Calculated properties

| formula | symmetry | system | functional | remark | result |
|---|---|---|---|---|---|
| Sr3P4(0 1 0) slab | Fdd2 | 4.3 Å thick film | PBE0@PBE | - | theoretical lowest direct bandgap 2.720 eV |
| Zn3Si2GeS9 | - | freestanding sheet | DFT (LDA) | doubtful | WF 6.6 eV |
| Al2InGaO6 | R3 | Zn substituting for Ga, 1 in 4 | DFT-PBEsol | - | substitutional energy 3.0 eV |
| BiPb(1 1 0) slab | P4/mmm | 5.0 Å thick film | DFT-r2SCAN | - | surface energy σ 0.2 J m-2 |
| Al3P2As | P1 | germanium incorporated on the arsenic sublattice (Ge_As) (site 1 of 2), site fraction 1/4 | DFT-PBE | - | substitutional energy 1.9 eV |
| AlBN2 | P3m1 | iron incorporated on the aluminum sublattice (Fe_Al), (0001)-oriented, in-plane biaxial strain of -1.6%, 1 of 9 sites doped | DFT-HSE06 | - | theoretical gap between the highest occupied and lowest unoccupied levels 3.110 eV; total magnetic moment per cell 5 μ_B; maximum site-projected spin moment 3.817 μ_B |
| ordered Si0.5Ge2.5N4 | Pm | neutral nitrogen vacancy defect (Vac_N) (site 1 of 8), supercell size: 28 atoms | DFT-r2SCAN | - | maximum site-projected spin moment 0.198 μ_B |
| Heusler TiAlRu2 | Fm-3m | (110) surface, 6.4 Å film | DFT-r2SCAN | - | DOS near EF (about ±0.2 eV) 0.592 states/eV per atom |
| GaZnMn6N2 | Fm-3m | - | MACE-MPA-0 (machine-learned potential) | - | E_f -0.3 eV atom⁻¹ |
| Zn2SSe | P63mc | (10-10) surface, 6.7 Å film | Stillinger-Weber (force field) | - | surface energy σ 0.9 J m-2 |
| BaMg2Bi2 | P-3m1 | As substituting for Bi, 1 in 12 | DFT-r2SCAN | - | cell parameter a 4.844 angstrom; unit cell dimension c 8.253 angstrom; average bond length at the dopant site (4 nearest neighbors) 2.757 angstrom; ΔV_atom/V_atom -1.835 % |
| ordered In0.25Ga0.75N | Pm-3m | - | DFT-PBEsol | - | D_calc 7.613 g cm⁻³; average distance from each atom to its closest neighbor 2.180 angstrom; cell parameter a 4.360 angstrom; mean Ga–neighbor distance (6 nearest neighbors) 2.180 angstrom; mean In–neighbor distance (6 nearest neighbors) 2.180 angstrom |
| Ge5Si7 | R3 | - | GFN1-xTB (tight binding) | - | elastic stiffness c13 42.13 GPa; elastic stiffness c33 152.4 GPa; elastic stiffness c44 30.24 GPa |
| Sb4Se3Te3 | P2/m | sheet, 2 layers | DFT (LDA) | doubtful: the gap is so narrow that the bands may be inverted | conduction-band effective mass 0.10 m_0 |
| HfWO4 | Cmmm | (100) surface, 13.5 Å film | CHGNet 0.3.0 (machine-learned potential) | - | surface energy σ 0.7 J m-2 |
| zinc-blende AlAs | F-43m | neutral As vacancy, 32-atom cell | DFT (LDA) | doubtful | total magnetic moment per cell 0.248 μ_B; maximum site-projected spin moment 0.043 μ_B |